{"formula": "Ga₂Si₂O₇", "sg": "#15", "xc": "r²SCAN", "bulk modulus K [GPa]": 129}
{"formula": "Ba₅OS₄", "sg": "#79", "xc": "the Bethe-Salpeter equation for an X-ray absorption spectrum (on r2SCAN's bands)", "Bethe–Salpeter S 1s photoabsorption cross section at the lowest-energy peak [Mb]": 0.19}
{"formula": "Tm₅Y₁₁O₂₄", "sg": "#1", "xc": "r²SCAN", "remark": "4f moments left out", "net spin moment [μ_B/atom]": 0.00}
{"formula": "La3SiN4F", "sg": "Pnma", "xc": "r²SCAN", "bulk modulus K [GPa]": 136}
{"formula": "Mn₂Ga₃", "sg": "#164", "case": "double counting: fixed, bands: r2scan, kelvin: 600", "xc": "r2SCAN+DMFT at 600 K with a fixed double counting", "relative resistivity variation (assumed scattering rate 1/τ → 0.1/τ) [%]": 1, "DMFT power factor in the paramagnetic state at 600 K [μW/(cm K²)]": 0.0, "electronic contribution to the thermal conductivity of the paramagnetic phase at 600 K (DMFT) [W/(m·K)]": 7.8}
{"formula": "TiSn₂O₆", "sg": "#136", "xc": "Slack's formula on r2SCAN's elastic constants", "lattice thermal conductivity at 300 K from the Slack model [W/(m·K)]": 10.2}
{"formula": "V₂Mn₃Al", "sg": "#164", "xc": "r²SCAN", "D_calc [g/cc]": 6.00, "formation energy ΔEcp relative to the most competing phases [meV per atom]": -20, "cohesive energy per atom [eV atom⁻¹]": 4.10, "density of states at the Fermi level [per eV per atom]": 0.34}
{"formula": "ordered Hf₀.₇₅Zr₀.₂₅N", "sg": "#187", "xc": "isotropic Eliashberg theory in r2SCAN", "Tc obtained from the isotropic Eliashberg equations with the r²SCAN functional [K]": 0.0}
{"formula": "SrIn₂As₂", "sg": "#194", "xc": "r²SCAN", "remark": "without scattering by electrons", "κph,a (300 K, r2SCAN BTE) [W/(m·K)]": 5.54, "lattice thermal conductivity along the b axis at 300 K (BTE, r2SCAN) [W/(m·K)]": 5.54, "κL,c(300 K) from DFT (r2SCAN) + phonon BTE [W/(m·K)]": 4.06, "directionally averaged lattice thermal conductivity κl at 300 K for a monoisotopic composition (Peierls–Boltzmann equation, r2SCAN) [W/(m·K)]": 5.06, "maximum directional lattice thermal conductivity at 300 K from the Boltzmann transport equation with r2SCAN [W/(m·K)]": 5.54}
{"formula": "TiCo₄Al₃(011̄8) surface", "sg": "#166", "xc": "r²SCAN", "E_vac − EF [eV]": 4.77}
{"formula": "pyrite-type magnesium ditelluride", "sg": "#205", "case": "start: r²SCAN", "xc": "G0W0's levels and their symmetry (from r2SCAN, with HSE06's spin-orbit coupling)", "G0W0 class margin [eV]": 2.07, "E_inv (G0W0, negative for inverted bands) [eV]": 2.07}
{"formula": "lanthanum oxyorthosilicate", "sg": "#14", "case": "gap: own, wavelength: 589, thickness: 500", "xc": "r2SCAN with independent particles and r2SCAN0's gap", "spread in the absorption edge across light polarizations [eV]": 0.09, "linear absorption coefficient at a wavelength of 589 nm [per μm]": 0.00, "theoretical maximum solar cell efficiency for a film 500 nm thick [%]": 0.0, "high-frequency dielectric constant ε∞ in the independent-particle approximation": 3.25, "Abbe coefficient": 63.0}
{"formula": "Sr₃Ag₂O₅", "sg": "#119", "xc": "HSE06", "calculated band gap Eg [eV]": 0.00}
{"formula": "Sr3WO6", "sg": "P21/c", "xc": "r²SCAN", "E_form [eV atom⁻¹]": -3.00}
{"formula": "Sr₄Se₃", "sg": "#166", "xc": "r2SCAN+rVV10", "E_form [eV atom⁻¹]": -2.00}
{"formula": "TiWB₂", "sg": "#38", "xc": "r2SCAN, from the Fermi surface", "⟨ħω_p⟩ [eV]": 3.74}
{"formula": "CuInSiS4", "sg": "I-4", "case": "(112) surface", "xc": "r²SCAN", "surface energy σ [J/m2]": 0.55}
{"formula": "Sr₃P₂O₂S₆", "sg": "#147", "xc": "a calculation of effective masses (r2SCAN on HSE06's structure, without spin-orbit coupling)", "abs(Ec↑ − Ec↓) [eV]": 0.00, "energy of the next band above the CBM at the same k-point, relative to the CBM [eV]": 1.05, "minimum VB1–VB2 splitting over states near the VBM [eV]": 0.06, "mh* along the lightest direction [m₀]": 1.53, "hole effective mass in the heaviest direction [m₀]": 4.88, "depth of the highest opposite-spin valence state below the valence band maximum [eV]": 0.00}
{"formula": "Fe₂Co₃Al", "sg": "#164", "case": "j: 0.6, double counting: fixed, bands: r2scan, kelvin: 600", "xc": "r2SCAN+DMFT at 600 K with J = 0.6 eV and a fixed double counting", "relative resistivity variation (assumed scattering rate 1/τ → 0.1/τ) [%]": 10, "DMFT power factor in the paramagnetic state at 600 K [μW/(cm K²)]": 1.3, "electronic contribution to the thermal conductivity of the paramagnetic phase at 600 K (DMFT) [W/(m·K)]": 11.4}
{"formula": "bismuth monotelluride", "sg": "#164", "xc": "r²SCAN", "remark": "only rough, in a semimetal", "principal plasma energy ratio ħω_p,mid/ħω_p,max": 1}
{"formula": "LaTh₃Sb₄", "sg": "#65", "xc": "r2SCAN+rVV10", "E_form [eV atom⁻¹]": -1.21}
{"formula": "CuAu-ordered Ga₀.₅Al₀.₅As", "xc": "r2SCAN+rVV10", "D_calc [g/cc]": 4.52, "formation energy ΔEcp relative to the most competing phases [meV per atom]": 4, "cohesive energy per atom [eV atom⁻¹]": 3.74}
{"formula": "ordered HgSe₀.₇₅S₀.₂₅", "sg": "#154", "xc": "r2SCAN+rVV10", "shear modulus μ [GPa]": 14, "E [GPa]": 35}
{"formula": "tin monosulfide", "sg": "#63", "xc": "HSE06", "calculated band gap Eg [eV]": 0.00, "measured": "SnS (herzenbergite, Pnma): band gap = 1.1 eV (indirect)"}